Task: estimate the transition-state theory on PBE0-D3(BJ) with Lindemann falloff result for the gas-phase reaction Al(CH3CH(CH2)CH3)Cl2 → AlHCl2 + CH3C(CH2)CH3 (remark: the same calculation in ωB97M-V missed its lab check on main-group rates; the saddle lies below the separated products).
Answer: lg(k/s⁻¹) at 300 °C in 100 Pa of N₂ 1.8

Q: What does rev-vdW-DF2 give for CHNH(ads) → HCN(ads) + H(ads) on Al-terminated Al₃Ti(110) (remark: this method missed its lab check)?
A: The forward activation barrier from the adsorbed reactant is 1.03 eV.

Q: What does r²SCAN+rVV10 give for the band of the Hf-O stretch of OH bonded to Hf (mixed with the bend of OH bonded to Hf; the 2nd highest in wavenumber of 3 such; one mode per cell) at the reacting site before the step Hf-O-H* + SiCl4 → Hf-O-SiCl3* + HCl (earlier: HfCl4 binds at O-H and loses Cl as HCl, then H2O replaces the grafted group's Cl with OH, releasing HCl (three times)) on α-cristobalite SiO₂(101) slab bearing 4.9 single silanols (≡Si-OH) per square nanometer of surface (1.6 nm² cell) (remark: less sure, as it couples to atoms that were held)?
A: The contrib. of named motion to band is 42 %.

Q: What does harmonic transition-state theory on optB88-vdW//rev-vdW-DF2 give for the reaction Ti(Cp)* → Ti* + (Cp)* on Si-terminated C54-TiSi2(111) (remark: the same calculation in rev-vdW-DF2 missed its lab check on barriers)?
A: The log10 of the forward rate constant in s⁻¹ at 200 °C is -11.0, the log10 of the forward rate constant in s⁻¹ at 300 °C is -6.8 and the log10 of the forward rate constant in s⁻¹ at 400 °C is -3.9.

Task: estimate the transition-state theory on rev-vdW-DF2//r²SCAN+rVV10 result for the reaction Mo(C6H6)2 → C12H11Mo* + H* (by C-H scission) at a full inhibitor layer of aniline (bound by aniline → C6H6N* + ½ H2; 2.6 per nm²) on clean (110) facet of Mo (1.54 nm² cell, gas at 10 Pa) (remark: not checked against measurements; an unconfirmed saddle; the inhibitors move aside, over an unknown barrier; with estimated vibrations).
Answer: Arrhenius activation energy of the reaction from the adsorbed state at 250 °C 1.71 eV, common logarithm of the forward reaction rate coefficient (per second, from the adsorbed state) at 250 °C -4.8 and lg(k_rev/s⁻¹), T = 250 °C 10.7

Task: estimate the r²SCAN-D4//PBE0-D3(BJ) result for the gas-phase reaction YBr2 → YBr + Br (remark: not checked against measurements).
Answer: BDE_298 438.5 kJ/mol

Q: What does r²SCAN ΔSCF give for the arsenic-chlorine pair (As(Si)–Clᵢ) in Si (charge 0, atom: Si with 1 Cl at 2.06 Å and 3 Si at 2.32 to 2.33 Å, 2.1 Å from the defect) (remark: such values missed their lab check; one k-point can split like atoms by about 0.3 eV; the frozen core may make Si's shifts 10 to 20% too large)?
A: The Si 2p core-level shift relative to the perfect crystal is 0.39 eV, the Si 2p initial-state CLS vs. defect-free bulk is 0.35 eV and the final-state term of the Si 2p CLS (referenced to the defect-free bulk) is 0.04 eV.

Task: estimate the PBE0-D3(BJ)/SMD//B3LYP-D4 with no outer waters result for the aqueous conversion of [Sn(C6H5N3)(OH)(H2O)2]⁺ (distorted seesaw, singlet, ligand bound by 1 ring N, protonated at ring N) to [Sn(C6H4N3)(H2O)3]⁺ (seesaw, singlet, ligand bound by 1 ring N) (balanced by liquid water; ligand, in any protonation state: benzotriazole) (remark: not checked against measurements).
Answer: standard-state Gibbs free energy change (25 °C) 2.1 kJ/mol

Q: What does r2SCAN give for interstitial H in amorphous InGaZnO4 of low density (5.53 g/cm³) (mean over O sites bonded to 1 In + 2 Ga) (remark: a learned potential made the glass; not checked against measurements)?
A: The energy relative to the average O site, charge +1 is 0.18 eV.

Q: What does LDA on r²SCAN+rVV10 geometries give for a ferroelectric Pca2_1 Hf₀.₅Zr₀.₅O₂(001) film sandwiched between W(110) electrodes under short-circuit conditions (8 cation planes thick, ordered alloy, bcc W strained to fit the film, abrupt single-domain model, polarization counted from cubic fluorite, with Y in place of all the outermost cations and 1/2 O removed for each outermost cation at its top interface, polarized away from the top interface) (remark: the same calculation in HSE06 missed its lab check)?
A: The n-type SBH (polarization away from the interface) is 2.21 eV, the electron SBH at the interface on the head side of the polarization vector is 1.60 eV, the hole barrier height for polarization directed away from the interface is 1.79 eV and the hole injection barrier at the electrode to which the polarization points is 2.39 eV.

Task: estimate the optB88-vdW//r²SCAN+rVV10 result for the reaction N-H* + HfCp(OMe)3 → N-Hf(C5H5)(OMe)2* + MeOH (HfCp(OMe)3 = (cyclopentadienyl)trimethoxohafnium) at a full inhibitor layer of acetic acid (bound by AcOH + NH2* → C2H3O2* + NH3; 4.3 per nm²) on non-crystalline Si₃N₄ with 4.3 surface NH₂ and 4.3 surface NH per square nanometer (1.16 nm² cell) (remark: not checked against measurements; its edge-sharing tetrahedra may be unusually reactive; one patch of a glass that a learned potential made; the slab has a lower form).
Answer: transition-state level, with the zero of energy at the separated reactants 0.45 eV, activation energy from the adsorbed state 1.42 eV, change in transition-state energy due to the inhibitor (inhibited − uninhibited, most favorable site on each) 1.08 eV, reaction energy from the separated reactants to the adsorbed products 0.38 eV and reaction energy between isolated reactants and isolated products 0.54 eV

Task: estimate the LAK on r²SCAN geometries result for an O atom (bonded to 1 In, 1 Ga and 2 Zn; 3.18 Å from the defect) at interstitial H (charge -1; as H on metal; nearest metals Zn at 1.7 Å, Zn at 1.7 Å, Zn at 1.8 Å, In at 2.9 Å and Zn at 3.3 Å) in amorphous indium gallium zinc oxide with an atomic ratio of In:Ga:Zn = 5:1:6 (remark: such values missed their lab check; a learned potential made the glass; usually not the lowest form at this charge; includes a lasting rearrangement of the glass).
Answer: nuclear quadrupole coupling constant C_Q of ¹⁷O -1.82 MHz

Task: estimate the transition-state theory on optB88-vdW//r²SCAN+rVV10 (no better than guessing on published processes) result for the initial uptake of MoCl5 with no inhibitor on bare Mo(110) versus bare amorphous Al2O3 (precursor at 10 Pa) (remark: r2SCAN+rVV10 missed its lab check on sticking probabilities; first steps on ideal surfaces, not a film's selectivity; one patch of a glass that a learned potential made; this approach missed its lab check on selectivity; uptake on Mo(110) may be too high; uptake on bare Al2O3 may be too high).
Answer: log10 of the uptake rate on Mo(110) over that on bare Al2O3 (250 °C) 0.0, log10 of the uptake rate on Mo(110) over that on bare Al2O3 (400 °C) 0.0 and log10 of the uptake rate on Mo(110) over that on bare Al2O3 (550 °C) 0.3

Task: estimate the r²SCAN+rVV10 result for Au_2 on graphene (lowest heaped or upright form).
Answer: shortest intracluster Au–Au distance 2.47 Å, shortest distance to a surface C atom 2.35 Å, net Bader charge of the cluster -0.07 e, Hirshfeld net spin population N↑ − N↓ of the cluster 0.0 Bohr magnetons and cluster–support adhesion energy, E_adh (gas-phase cluster fixed in the adsorbed geometry as reference, positive for binding) 0.97 eV

Q: What does ωB97M-V without VV10//ωB97X-D3(BJ) give for gaseous Ge(OH)(dmamp) (name: (1-dimethylamino-2-methyl-2-propoxo)(hydroxo)germanium) (remark: not checked against measurements)?
A: The isotropic static electronic polarizability is 18.1 Å^3.

Task: estimate the r²SCAN ΔSCF on r²SCAN+rVV10 geometries result for a surface O atom (bonded to 2 Zr; 0.2 Å below the surface's top heavy atom; one of 4 alike) of fluorinated monoclinic ZrO₂(001) with 7.5 × 10¹⁴ bridging F atoms/cm² (remark: its lab check passed, but had no case like this).
Answer: O 1s BE (vs. E_vac, one-point calibration to experiment) 535.60 eV, O 1s chemical shift referenced to the substrate's own O 1s line -0.53 eV, initial-state O 1s chemical shift referenced to the substrate signal -0.71 eV and core-hole screening contribution to the O 1s BE shift relative to the substrate signal 0.18 eV

Q: What does optB88-vdW//rev-vdW-DF2 give for TaI₂ surface species on an Al₃Ta(110) slab with aluminum termination (remark: the same calculation in rev-vdW-DF2 missed its lab check)?
A: The ΔEf (vs. Ta(s), HI(g), H₂(g)) is -2.68 eV.

Q: What does r2SCAN give for an In atom (neighbours O at 2.06, 2.07, 2.11, 2.19 and 2.26 Å; nearest metal Ga at 3.04 Å) in amorphous In-Ga oxide (In:Ga = 3:1) (defect-free, quenched sample 4) (remark: not checked against measurements; a learned potential made the glass)?
A: The In 1s binding energy shift without final-state effects, relative to the In average in the defect-free film is 0.15 eV.

Q: What does HISS give for an aluminum vacancy defect (Vac(Al)) in alpha-Al₂O₃ (net spin 3 μB at charge +2 and 2 μB at charge +1) (remark: the same atoms are lower as another defect; such barriers missed their lab check, and real ones can be far lower)?
A: The classical h⁺ capture barrier (CCD curve crossing, q_initial = +1) is 0.02 eV and the Marcus activation energy for hole capture by the defect in charge state +1 is 0.02 eV.

Task: estimate the optB88-vdW//rev-vdW-DF2 result for HCOO(a) → CO₂(a) + H(a) on the Rh(111) surface with a preadsorbed fluorine density of 11.9 atoms/nm² (1.01 nm² cell) (remark: the same calculation in rev-vdW-DF2 missed its lab check on clean surfaces' barriers; the barrier may be too high, as the path starts above the reactants' lowest state; the saddle is mainly another motion than the bond's breaking; it binds differently on the clean surface).
Answer: difference in gas-referenced transition-state energy between the covered and clean surfaces (covered − clean) 1.21 eV

Task: estimate the harmonic transition-state theory on RPBE//rev-vdW-DF2 result for scission of surface-bound Co(PF₃)₃ into surface-bound Co(PF₃)₂ and PF₃ on the Al/Co termination of CoAl(110) (remark: the program warned about an electronic state; the barrier may be far too high, as the path may not begin at the reactant's lowest pose; only an estimate, as no saddle converged).
Answer: log10 of the forward rate constant in s⁻¹ at 200 °C 7.7, log10 of the forward rate constant in s⁻¹ at 300 °C 8.6, log10 of the forward rate constant in s⁻¹ at 400 °C 9.2 and log10(k_rev/s⁻¹) at 300 °C, per site at unit coverages 1.4

Task: estimate the ωB97M-V/SMD//B3LYP-D4 result for the breaking of the Zr-O bond in a cluster model of ZrO₂, Zr(OH)₃-OZr(OH)₃, on reaction with H₂PO₄⁻ in the aqueous phase (3 further explicit waters, etchant at 1 mol/L, a path on which the metal first binds the new group) (remark: this method missed its lab check; includes the metal's uptake of water; the metal may hold too few waters; forms with a further bridge, which can be much lower, were left out).
Answer: Gibbs energy ΔG at 25 °C of the third intermediate referenced to the separated reactants (uncleaved bond, new ligand other than water at the metal centre) -129.6 kJ/mol, free energy of the Zr–O bond-breaking transition state TS4 relative to the isolated reactants at 25 °C -75.7 kJ/mol and G(product complex) − G(separated reactants) at 25 °C -79.8 kJ/mol

Q: What does transition-state theory on r²SCAN+rVV10 give for the reaction AlCl3 → AlCl2* + Cl* at a full inhibitor layer of butanethiol (bound by BuSH → C4H9* + S* + ½ H2; 2.7 per nm²), less one molecule per cell, on clean (110) facet of W (1.48 nm² cell, gas at 10 Pa) (remark: not checked against measurements; an upper limit; with estimated vibrations)?
A: The log10 of the fraction of impinging molecules that react at 250 °C is 0.0.

Task: estimate the RPBE//rev-vdW-DF2 result for the fragmentation Ta(NH₃)Cl₂(a) → TaCl₂(a) + NH₃(a) on (10-11)-oriented ε-TaN with nitrogen termination (remark: this method puts whole depositions too far uphill).
Answer: reaction energy at infinite separation of the adsorbed species -0.48 eV

Task: estimate the rev-vdW-DF2 with HSE06 band edges result for a nickel interstitial defect (Niᵢ) in GaP (with the pure elements as reservoirs) (remark: a lower state may be missing; not checked against measurements).
Answer: defect formation energy E^f for a mid-gap Fermi level 1.33 eV and preferred defect charge q with the electron chemical potential at mid-gap 0.00 e

Q: What does r2SCAN give for the tungsten-vacancy pair (W(Cu)–Vac(Cu)) in Cu (in the lowest form on its migration path) (remark: a rival form or path lies close; the same calculation in PBEsol missed its lab check)?
A: The lowest eigenvalue of the elastic dipole tensor (positive for lattice expansion) is 1.4 eV, the intermediate principal elastic dipole component (sign convention: positive = expansive) is 1.4 eV and the maximum eigenvalue of the elastic dipole tensor Pij (positive = expansive) is 2.1 eV.

Q: What does HISS give for H interstitial near the amorphous HfO₂/amorphous InGaZn₄O₇ interface (5.8 Å into the amorphous HfO2 from interface 2, bonded to 1 O at charge +1, bonded to 2 Hf at charge -1) (remark: one site in one model; shallow levels aren't counted; its depth differs with its charge)?
A: The most stable charge state over the full EF range of the a-InGaZn₄O₇ bandgap is 1 e.

Q: What does detailed balance with unit sticking on rev-vdW-DF2 give for SiH₂F₂ adsorbed on RhSi(011) (MnP type, b < a < c setting) with Si termination (remark: this method missed its lab check on binding energies; some starts fell apart, so it may be short-lived)?
A: The log10 of the rate constant for desorption in s⁻¹ at 200 °C is 10.7, the log10 of the rate constant for desorption in s⁻¹ at 300 °C is 11.6 and the log10 of the rate constant for desorption in s⁻¹ at 400 °C is 12.2.

Task: estimate the RPBE//PBE0-D3(BJ) result for the gas-phase reaction Al(C2H5)2Cl → Al(C2H5)2 + Cl (remark: not checked against measurements).
Answer: ΔrH(298 K) 468.9 kJ/mol

Task: estimate the PBEsol (partly with r²SCAN force constants) + T-matrix and Boltzmann transport result for an iron dopant on a germanium site (Fe(Ge)) in zinc-blende GeSi (ordered model, charge -1, 1 unpaired electron, no free-carrier scattering, 1e20 defects/cm³) (remark: the same calculation in r2SCAN missed its lab check on dopants that give free carriers; leaves out scattering by the defect's spin or reorientation; rough, as its electronic state depends on the k-points; the real, disordered material conducts heat much less well).
Answer: ⟨τph-def⁻¹⟩ at 0.5 THz (IFC perturbation only) 0.44 ns⁻¹, ⟨τph-def⁻¹⟩ at 1 THz (IFC perturbation only) 19 ns⁻¹, ⟨τph-def⁻¹⟩ at 1.5 THz (IFC perturbation only) 360 ns⁻¹, ⟨τph-def⁻¹⟩ at 2 THz (IFC perturbation only) 53 ns⁻¹, ⟨τph-def⁻¹⟩ at 3 THz (IFC perturbation only) 63 ns⁻¹ and ⟨τph-def⁻¹⟩ at 4 THz (IFC perturbation only) 62 ns⁻¹

Task: estimate the r²SCAN+rVV10 result for the reaction Si-O + HBr → Si-Br + H-O of one molecule with one Si-O bond in phosphosilicate glass with one P to eight Si (modelled as Si32P4O74) (at one 1.63 Å bond picked for a low transition state, with the attacked Si bonded to 4 O, and the leaving O to 2 Si at an angle of 127° to the bond) (remark: this method missed its lab check on reaction energies; the glass is a bond-switching model).
Answer: reaction energy relative to the gas-phase molecule and the pristine glass (negative = exothermic) 0.26 eV

Q: What does harmonic transition-state theory on rev-vdW-DF2 give for the loss of one Cl atom from adsorbed SiCl₂F₂ to the Ni/Si-terminated NiSi(111) surface, leaving SiClF₂* and Cl* (remark: this method missed its lab check on barriers)?
A: The log10 of the forward rate constant in s⁻¹ at 200 °C is 5.9, the log10 of the forward rate constant in s⁻¹ at 300 °C is 7.0, the log10 of the forward rate constant in s⁻¹ at 400 °C is 7.8, the log10(k_rev/s⁻¹) at 300 °C, per site at unit coverages is -4.8 and the log10 γ at 300 °C, γ = reaction probability per gas-surface collision is -6.5.